Calculated properties

1. tantalum disilicide (TaSi₂) [P6₂22], F bound to the Ta vacancy, F in 2-fold Si coordination: r²SCAN (remark: not checked against measurements) ZPE-uncorrected E_bind(F_i–vacancy) with attraction taken as positive 2.37 eV, vacancy trapping energy of interstitial fluorine with zero-point correction (positive when trapping is favorable) 2.40 eV
2. boron carbide (B₄C) [Cm], titanium interstitial defect (Tiᵢ): DD-RSH-CAM nearest-neighbour Ti–C distance, charge state +4 1.90 Å, nearest-neighbour Ti–B distance, charge state +3 2.07 Å, nearest-neighbour Ti–B distance, charge state +2 2.01 Å, nearest-neighbour Ti–C distance, charge state +1 1.99 Å, nearest-neighbour Ti–B distance, charge state 0 1.94 Å, nearest-neighbour Ti–B distance, charge state -1 1.96 Å
3. TiN [Fm-3m], free-standing 0.64 nm thick (100) film, 3 atomic layers, 300 K, current along [011]: RPBE on rescaled r2SCAN geometries (remark: not checked against measurements) width-normalized ballistic conductance 9.63 G₀/nm, area-specific ballistic conductance G_bal/A 1.16 ×10¹⁵ S/m², ballistic conductance per unit area normalised by its bulk value 0.946, CRTA conductivity divided by the bulk value at identical τ 0.923
4. formation of the AsFCl⁺/Cl⁻ ion pair in electron collisions with free AsFCl₂ molecules: r2SCAN-D4//ωB97X-D3(BJ) (remark: not checked against measurements) thermodynamic energy threshold E_thr at 0 K 8.64 eV
5. SiCO glass without hydrogen (carbon content 9 at.%, represented by Si₄₂C₁₀O₆₄), one Xe atom, energetically preferred site in one glass model, centered 3.56 Å from the nearest atom of the unperturbed network, closest approach Xe–O at 3.57 Å, guest at rest: r2SCAN+rVV10 (remark: the glass is a bond-switching model) xenon partial charge from Bader analysis 0.03 e, maximum displacement d_max of any glass atom 0.02 Å, strain energy E_strain of the host glass 0.00 eV
6. electron-induced loss of a singly charged hydrogen cation from gas-phase Si(O)H(OH) leaving neutral SiO(OH) and 2 free electrons: ωB97M-V//ωB97X-D3(BJ) (remark: not checked against measurements) thermodynamic energy threshold E_thr at 0 K 17.20 eV
7. H_i in a-In-Ga-Zn-O (In:Ga:Zn = 10:1:1), O–(2 In, 1 Zn) sites, mean value: r²SCAN (remark: a learned potential made the glass; not checked against measurements) ΔE_site relative to the average oxygen site (charge +1) -0.34 eV
8. molybdenum disilicide (MoSi₂) [I4/mmm], random substitution of molybdenum by silicon, 3.2 defects per 100 lattice sites, i.e. 10% of the Mo sublattice, static lattice, directionally averaged: PBEsol + Kubo-Greenwood (remark: not checked against measurements; the true value may be far higher, owing to localization; the host has few or slow carriers, so it may be off severalfold) electrical resistivity in the T → 0 limit 308 uOhm cm, residual electrical resistivity normalized by defect concentration 97 μΩ cm per % of sites
9. gaseous Ag(CNMe), name: (methyl isocyanide)silver: CCSD(T)//ωB97X-D3(BJ) (remark: not checked against measurements) first vertical ionization energy 5.69 eV, first adiabatic ionization energy 5.42 eV, EA_v 0.25 eV, electron affinity (adiabatic, anion in loosely held pieces) 1.48 eV, anion vertical detachment energy (anion consists of loosely bound fragments) 1.74 eV
10. Sn substituting for In, with H added, near the a-Al₂O₃/a-In₃GaZn₂O₈ interface, 0.0 Å deep in a-Al₂O₃, measured from interface 1: r²SCAN (remark: one site in one model; not checked against measurements) H binding energy relative to interstitial H 5.3 Å into a-In₃GaZn₂O₈, positive if bound, EF at the VBM of a-In₃GaZn₂O₈ -0.64 eV, binding energy (positive if bound) relative to interstitial H 5.3 Å into the amorphous In₃GaZn₂O₈, Fermi level at mid-gap of amorphous In₃GaZn₂O₈ -0.64 eV, binding energy relative to interstitial H 5.3 Å into amorphous In₃GaZn₂O₈, bound positive, Fermi level at the amorphous In₃GaZn₂O₈ conduction band edge -0.64 eV
11. am-InGaZnO₄ with a surface OH concentration of 6.9 per nm², Cl atom (in AlClHO; bonded to Al) of the adsorbed product of the step O-AlMeCl* + H2O → O-AlCl(OH)* + CH4 (earlier: AlMe2Cl monomer binds at O-H and loses Me as CH4), 0.86 nm⁻² coverage: PBEsol ΔSCF on r2SCAN+rVV10 geometries (remark: its lab check passed, but had no case like this; one small patch, and a learned potential made the glass; the surface is metastable, as it has a lower form; the product may have lower forms) Cl 2p3/2 binding energy (referenced to the vacuum level of the adsorbate-free surface, calibrated to one measured line) 204.14 eV
12. Ga–Ir pair (neutral atoms, isolated), zero of energy at infinitely separated atoms, lowest electronic state obtained: scalar-relativistic MP2 (remark: not checked against measurements) interatomic potential at 0.9 Å 287.4 eV
13. clean Ru(0001) surface, C atom (in C8H10ORu; bonded to H, 2 C and Ru; one of 5 alike) of reacted RuCpEt(CO)2 (split into C8H10ORu (on Ru) and CO (on Ru)), 0.99 nm⁻² coverage: r2SCAN ΔSCF on r2SCAN+rVV10 geometries (remark: its lab check passed, but had no case like this; other products may be lower; a charge-transfer final state, so the main line may lie higher) BE(C 1s) relative to the Fermi edge with single-line experimental calibration 284.74 eV
14. 4H-silicon carbide, oxygen–oxygen complex (O_C–O_C), 4H polytype, charge 0, on the C site with 4 Si at 1.88 to 1.90 Å, atom: O with 3 Si at 1.78 to 1.88 Å, part of the defect: HSE06 ΔSCF on r2SCAN geometries (remark: such values missed their lab check) O 1s core-level shift with respect to O_C in the +2 charge state -1.28 eV
15. GaAs(110) with OH and H coadsorbed one per site on all first-layer Ga and As atoms respectively, band of the O-H stretch of OH bonded to Ga (6 modes per cell), lateral cell size 1.4 nm²: r2SCAN+rVV10 intensity-weighted band center in the harmonic approximation 3778 cm^-1, anharmonic wavenumber ν̃_anh (Morse approximation) 3591 cm^-1, harmonic freq. (deuterated, H → D) 2751 cm^-1
16. breakdown of Ir(CH₂CHCH₂)(CO)₂ already adsorbed on iridium (111) into Ir(CO)₂* and CH₂CHCH₂*: harmonic transition-state theory on r2SCAN+rVV10//rev-vdW-DF2 (remark: the same calculation in rev-vdW-DF2 missed its lab check on barriers) lg(k_fwd/s⁻¹) at 200 °C 3.9, lg(k_fwd/s⁻¹) at 300 °C 5.5, lg(k_fwd/s⁻¹) at 400 °C 6.6, log10 of the reverse rate constant in s⁻¹ at 300 °C, per site at unit coverages 4.6
17. HfSiO4 [I41/amd], P on Si's site next to interstitial H, charge -2, C1 symmetry, atom: the defect's P, with 3 O and 1 Si as neighbours: r²SCAN (remark: the structure may be metastable in r2SCAN) Einstein frequency along the stiffest axis (all other atoms fixed) 727 cm^-1, Einstein wavenumber along the intermediate principal axis (all other atoms fixed) 586 cm^-1, Einstein wavenumber along the softest principal axis (all other atoms fixed) 567 cm^-1
18. Cu2 Sb2 Sr1 [P4/nmm], r2SCAN lattice parameters and atomic positions: r2SCAN + SOC Sharvin conductance per unit area through the (001) plane 0.157 ×10¹⁵ S/m², Sharvin conductance per unit area through the (100) plane 0.476 ×10¹⁵ S/m², Sharvin conductance per unit area through the (110) plane 0.415 ×10¹⁵ S/m², Sharvin conductance per unit area through the (101) plane 0.443 ×10¹⁵ S/m², Sharvin conductance per unit area through the (111) plane 0.403 ×10¹⁵ S/m²
19. unimolecular decomposition of Zn(SiCl₃)Cl(g) to Zn(SiCl₃)(g) and Cl(g): PBE0-D3(BJ)//ωB97X-D3(BJ) (remark: not checked against measurements) bond cleavage energy at 0 K 4.39 eV
20. bulk Si (Fd-3m) containing N_Si defects at a site fraction of 1.85% (9.2×10²⁰ cm⁻³), non-SOC calculation, ordered array of charge-neutral dopants, undoped r2SCAN cell parameters, dopant point group 3m: LAK on r2SCAN geometries (remark: not checked against measurements; another form is close in energy, and other methods may prefer it) computed average minority-spin in-gap impurity band energy relative to the VBM 1.08 eV, computed lowest energy of the in-gap impurity band in the minority-spin channel with respect to the valence band edge 0.44 eV, computed in-gap impurity band (IB) upper edge for minority spin (VBM = 0) 1.39 eV, occupancy of the minority-spin in-gap impurity band 0.0 %, N contribution to the minority-spin impurity band in the band gap 13 %, degree of localisation of the minority-spin in-gap impurity band on the atoms neighbouring N 35 %
21. third transition state in the aqueous cleavage of the Si-O bond of Si(OH)2F-OH by HF2⁻, 3 further explicit waters, etchant at 1 mol/L, associative path; at this point: Si-O breaks: B3LYP-D4/C-PCM interatomic distance r(Si-O) for the bond to the departing group 2.203 Å, abs(ν_imag) 146 cm^-1
22. amorphous organosilicate dielectric (SiCOH) averaging 0.33 methyl groups per silicon atom (simulated as Si₃₀C₁₀O₅₅H₃₀), one H2O molecule, most favorable site in one cell, center to nearest glass atom 2.68 Å before insertion, shortest contact after insertion 2.14 Å for H–O: rev-vdW-DF2 on r2SCAN+rVV10 geometries (remark: not checked against measurements; the glass is a bond-switching model) E(host + dissolved gas) − E(host) − E(free gas) -0.45 eV
23. monoclinic zirconia [P2₁/c], hydrogen interstitial defect (Hᵢ), charge +1, C1 symmetry, local vibrational mode: the highest of 2, mainly a stretch of O-H: r²SCAN (remark: the neighbours' giving way would lower it by roughly 2%) single-mode anharmonic fundamental ν01 3320 cm^-1, first overtone ν02 (anharmonic) 6439 cm^-1, anharmonic fundamental wavenumber with deuterium substituted for hydrogen 2453 cm^-1, hydrogen-to-deuterium ratio of anharmonic vibrational wavenumbers 1.353, (ν_anh − ν_harm)/ν_harm -5.5 %
24. an isolated pair of neutral Si and Lu atoms, lowest electronic state found, positive if the Lu end is positive: scalar-relativistic r2SCAN dipole moment μ at an interatomic distance of 1.2 Å 1.89 D, dipole moment μ at an interatomic distance of 1.3 Å 1.91 D, dipole moment μ at an interatomic distance of 1.4 Å 1.88 D, dipole moment μ at an interatomic distance of 1.5 Å 1.85 D, dipole moment μ at an interatomic distance of 1.6 Å 1.96 D, dipole moment μ at an interatomic distance of 1.8 Å 2.98 D